DFT results

transition-state theory on r²SCAN+rVV10 predicts that the reaction [C7H18NO2Si]* + Ru(tmm)(CO)3 → [C7H18NO2Si]Ru(tmm)(CO)2* + CO (Ru(tmm)(CO)3 = tricarbonyl(trimethylenemethane)ruthenium) at a full inhibitor layer of (3-aminopropyl)triethoxysilane (bound by APTES + H* → SiC7H18NO2* + C2H6O; 1.4 per nm²) on amorphous SiO2 with 4.1×10¹⁴ OH/cm² (1.45 nm² supercell, gas pressure 10 Pa) (remark: not checked against measurements; an unconfirmed saddle; one patch of a glass that a learned potential made; other bonds change too; the slab has a lower form; with estimated vibrations) has a Arrhenius activation energy of the reaction from the adsorbed state (250 °C) of 1.63 eV, a log10 of the prefactor of the reaction from the adsorbed state in s⁻¹ (250 °C) of 11.9, a log10 of the rate constant of the reaction from the adsorbed state in s⁻¹ (250 °C) of -3.8, a log10 of the reverse rate constant in s⁻¹ (250 °C) of 5.4 and a log10 of the reaction probability per collision (250 °C) of -16.3.